First-principles data

According to r2SCAN+rVV10, the band of the O-H stretch of weakly hydrogen-bonded OH bonded to Si (the higher in wavenumber of 2 such; 2 modes per cell) at the reacting site before the step O-H* + Mo(NMe2)4 → O-Mo(NMe2)3* + HNMe2 on hydroxylated α-cristobalite SiO2(101) (single silanols, 4.9 OH/nm²) (slab model with a cell area of 1.6 nm²) (remark: not checked against measurements) has an absolute IR intensity A per cell (E-field perpendicular to the surface) of 7.8 km/mol.
According to PBEsol, the band of the umbrella of SiH3 bonded to Si (mixed with the wag of SiH2 bonded to C and Si; one mode per cell) at the reacting site after the step Si2H6(g) → Si2H5* + H* (at the two atoms of one dimer (bare Si and bare C)) on clean Si(001)-2×1 (2.4 nm² cell) (remark: not checked against measurements; the product may have lower forms) has an absolute IR intensity A per cell (E-field perpendicular to the surface) of 1.2 km/mol.
At the r2SCAN+rVV10 level, the band of the symmetric N-H stretch of weakly hydrogen-bonded NH2 bonded to Si (5 modes per cell) at the reacting site before the step N-MoF5* + NH3 → N-MoF4(NH2)* + HF (earlier: MoF6 binds at N-H and loses F as HF; one surface proton had also moved) on β-Si3N4(0001) (NH2: 6.0 nm⁻², NH: 6.0 nm⁻²) (slab model with a cell area of 1.5 nm²) (remark: not checked against measurements) shows an absolute IR intensity A per cell (E-field perpendicular to the surface) of 32 km/mol.
According to r2SCAN+rVV10, the band of the O-H stretch of weakly hydrogen-bonded OH bonded to Ga and In (one mode per cell) at the reacting site after the step O-H* + SiH3(NiPr2) → O-SiH3* + HNiPr2 on amorphous InGaZnO4 with 6.9 OH per nm² (1.2 nm² cell) (remark: not checked against measurements; one small patch, and a learned potential made the glass; the product may have lower forms) has an absolute IR intensity A per cell (E-field perpendicular to the surface) of 43 km/mol.
At the r2SCAN+rVV10 level, the band of the rock of CH2 bonded to C and Zn (one mode per cell) at the reacting site before the step ZnEt* → Zn* + Et* (earlier: ZnEt2 dissociates at its bond to Et) on clean Ru(0001) (slab model with a cell area of 1.0 nm²) (remark: not checked against measurements) shows an absolute IR intensity A per cell (E-field perpendicular to the surface) of 0.0 km/mol.
At the PBEsol level, the band of the in-plane vibration of H bonded to three Mo (mixed with the up-and-down vibration of H bonded to three Mo; the higher in wavenumber of 2 such; one mode per cell) at the reacting site after the step Et* → CH2=CH2* + H* (earlier: Et is adsorbed alone) on clean Mo(110) (slab model with a cell area of 1.1 nm²) (remark: not checked against measurements; the product may have lower forms) shows an absolute IR intensity A per cell (E-field perpendicular to the surface) of 0.0 km/mol.
At the PBEsol level, the band of the O-H stretch of hydrogen-bonded OH bonded to two Hf (the 2nd highest in wavenumber of 3 such; one mode per cell) at the reacting site before the step O-H* + (O)2HfCl2* → (O)3HfCl* + HCl (earlier: HfCl4 binds at O-H and loses Cl as HCl, then the grafted group loses Cl as HCl to another O-H; one surface proton had also moved) on hydroxylated m-HfO2(001) (7.6 μ-OH per nm²) (slab model with a cell area of 1.1 nm²) (remark: not checked against measurements) shows an absolute IR intensity A per cell (E-field perpendicular to the surface) of 3.6 km/mol.